Sr3Mg2Au4 in C2/m; r²SCAN; average net Bader charge per Sr atom 1.38 e; average net Bader charge per Mg atom 1.38 e; average net Bader charge per Au atom -1.73 e
Y5CuIn4 in P4/mmm; r²SCAN; average net Bader charge per Y atom 1.42 e; average net Bader charge per Cu atom -1.56 e; average net Bader charge per In atom -1.39 e
SrRh6SiSb3 in P-6m2; r²SCAN; average net Bader charge per Sr atom 1.34 e; average net Bader charge per Rh atom -0.46 e; average net Bader charge per Si atom 0.80 e; average net Bader charge per Sb atom 0.21 e
Ba5Au6 in Cmmm; r²SCAN; average net Bader charge per Ba atom 1.26 e; average net Bader charge per Au atom -1.05 e